crystal & system & method & remark & shortest Sn-Ni contact [Å] & shortest Sn-Al contact [Å] & GB expansion along the plane normal, referenced to the clean GB [Å] \\
\hline
Sn on the Ni site at the Σ3 (112)[1$\bar{1}$0] symmetric tilt grain boundary of CsCl-type NiAl & solute coverage 4.98 atoms/nm² & r2SCAN & the solute changed the boundary's structure & 2.59 & 2.66 & 1.13 \\